Simulation summary

r²SCAN gives a (100)-oriented ThPt2Si2 surface [P4/nmm] (8.5 Å film) a surface energy of 1.53 J/m2.
DFT-LDA predicts that a (010)-oriented Co3Al4 surface [Cm] (5.4 Å film) (remark: doubtful: it includes the strain energy of another functional's geometry) has a surface energy of 2.45 J/m2.
DFT-LDA predicts that a (110)-oriented gamma-copper monochloride surface (9.4 Å film) (remark: doubtful: it includes the strain energy of another functional's geometry) has a surface energy of 0.16 J/m2.
AM05 predicts that a (11-20)-oriented surface of molybdenum mononitride (MoN) [P63/mmc] (7.2 Å film) (remark: doubtful: it includes the strain energy of another functional's geometry) has a surface energy of 2.74 J/m2.
GGA-PBE gives a (001)-oriented aragonite-type strontium carbonate surface (17.0 Å film) a surface energy of 0.56 J/m2.
SevenNet-0 (machine-learned potential) predicts that a (10-10)-oriented ZrTi2N3 surface [P-3m1] (10.7 Å film) has a surface energy of 2.14 J/m2.
PET-MAD-S 1.6 (machine-learned potential) predicts that the (100) surface of ZrTiGeSi3 [C2] (6.5 Å film) has a surface energy of 1.58 J/m2.
GGA-PBEsol gives the (001) surface of rock-salt LaAs [Fm-3m] (12.4 Å film) (remark: doubtful: it includes the strain energy of another functional's geometry) a surface energy of 0.66 J/m2.
MACE-MPA-0 (machine-learned potential) gives a (001)-oriented NiCu surface [C2/m] (8.4 Å film) a surface energy of 1.79 J/m2.
GGA-PBE predicts that a (001)-oriented surface of cobalt monoboride (CoB) [Pnma] (7.8 Å film) (remark: doubtful: it includes the strain energy of another functional's geometry) has a surface energy of 3.12 J/m2.
GGA-PBE predicts that a (001)-oriented MoAlB MAB phase surface [Cmcm] (7.7 Å film) (remark: doubtful: it includes the strain energy of another functional's geometry) has a surface energy of 2.75 J/m2.
GGA-PBEsol gives the (11-20) surface of K4ZnP2 [R-3m] (13.9 Å film) a surface energy of 0.33 J/m2.